Simulation summary

PBEsol gives the (11-20) surface of cadmium mercury telluride CdHg3Te4 in R3m (9.2 Å thick) (remark: doubtful: the cells may differ in a second way, such as a distortion that only some of them made, so their differences needn't come from the stated change) an ionization potential (IP) of 5.0 eV.
r2SCAN gives Ag incorporated on the Cu sublattice in intermetallic MgCuIn4 in I4/mcm (1 of 4 replaced) (remark: doubtful) an average DOS within approximately ±0.4 eV of the Fermi level of 0.283 states/eV per atom.
r2SCAN gives the calcium palladium copper phosphide Ca2PdCuP2 in P-6m2 a lattice parameter along the a axis of 4.033 Å and a lattice parameter c of 8.170 Å.
r2SCAN gives H substituting for N (next to 2 W and 3 Zr) in ZrWN2 in P-6m2 (1 in 16) a substitution energy of 1.1 eV.